DFT results

DFT (r2SCAN) predicts that MnAu7In2Sb2 (I4/mmm) has a total DOS at the Fermi energy calculated with SOC of 0.41 per eV per atom.
DFT (r2SCAN) gives Hf6CuIn2 (P-62m) a total DOS at the Fermi energy calculated with SOC of 0.72 per eV per atom.
r2SCAN+rVV10 gives Tl3CrSb3S8 (R-3m) a total DOS at the Fermi energy calculated with SOC of 0.34 per eV per atom.
DFT (r2SCAN) gives YNi4Sn12 (Im-3) a total DOS at the Fermi energy calculated with SOC of 0.36 per eV per atom.
DFT (r2SCAN) gives L12 TaRh3 (Pm-3m) a total DOS at the Fermi energy calculated with SOC of 0.47 per eV per atom and a binding energy per atom relative to free atoms (SOC included) of 6.47 eV atom⁻¹.
DFT (r2SCAN) gives Hf3Co8Zn (R3m) a total DOS at the Fermi energy calculated with SOC of 0.96 per eV per atom and a binding energy per atom relative to free atoms (SOC included) of 4.95 eV atom⁻¹.
DFT (r2SCAN) predicts that Pd4Ag2Au5 (P-1) has a total DOS at the Fermi energy calculated with SOC of 0.29 per eV per atom.
DFT (r2SCAN) predicts that Ir5Ga2Si (Pbam) has a total DOS at the Fermi energy calculated with SOC of 0.31 per eV per atom.
DFT (r2SCAN) predicts that Hf6CuGa2 (P-62m) has a total DOS at the Fermi energy calculated with SOC of 0.73 per eV per atom.
DFT (r2SCAN) gives Bi2ZrF11 (Ibam) a total DOS at the Fermi energy calculated with SOC of 0.22 per eV per atom.
DFT (r2SCAN) gives Y6Ir5 (Immm) a total DOS at the Fermi energy calculated with SOC of 0.38 per eV per atom and a binding energy per atom relative to free atoms (SOC included) of 5.96 eV atom⁻¹.
r2SCAN+rVV10 gives RbMn3Sb5 (P6/mmm) a total DOS at the Fermi energy calculated with SOC of 0.39 per eV per atom.
DFT (r2SCAN) predicts that Sr2PtIn (Amm2) has a total DOS at the Fermi energy calculated with SOC of 0.64 per eV per atom.
DFT (r2SCAN) gives BaIrZn3 (Imma) a total DOS at the Fermi energy calculated with SOC of 0.37 per eV per atom.
DFT (r2SCAN) gives Ti6TaIr5 (Immm) a total DOS at the Fermi energy calculated with SOC of 0.47 per eV per atom and a binding energy per atom relative to free atoms (SOC included) of 6.44 eV atom⁻¹.
r2SCAN+rVV10 predicts that SrCuSb2 (P4/nmm) has a total DOS at the Fermi energy calculated with SOC of 0.47 per eV per atom.
DFT (r2SCAN) gives Y4NiPt3 (Pmm2) a total DOS at the Fermi energy calculated with SOC of 0.71 per eV per atom and a binding energy per atom relative to free atoms (SOC included) of 5.62 eV atom⁻¹.
DFT (r2SCAN) predicts that Sr2AuGe2Si (Fmmm) has a total DOS at the Fermi energy calculated with SOC of 0.14 per eV per atom.
DFT (r2SCAN) predicts that TaGa2 (I41/amd) has a total DOS at the Fermi energy calculated with SOC of 0.26 per eV per atom.
DFT (r2SCAN) predicts that Y3Mg2AgAu2In (Amm2) has a total DOS at the Fermi energy calculated with SOC of 0.58 per eV per atom.
r2SCAN+rVV10 predicts that In2Zr3Te6 (C2/m) has a total DOS at the Fermi energy calculated with SOC of 0.45 per eV per atom.
DFT (r2SCAN) predicts that Y3IrIn3Ge2 (P-62m) has a total DOS at the Fermi energy calculated with SOC of 0.23 per eV per atom.
DFT (r2SCAN) gives Fe2Ni3Pt (C2/m) a total DOS at the Fermi energy calculated with SOC of 0.73 per eV per atom and a binding energy per atom relative to free atoms (SOC included) of 4.81 eV atom⁻¹.
DFT (r2SCAN) predicts that Ta4C2PS (P-6m2) has a total DOS at the Fermi energy calculated with SOC of 0.31 per eV per atom and a binding energy per atom relative to free atoms (SOC included) of 7.26 eV atom⁻¹.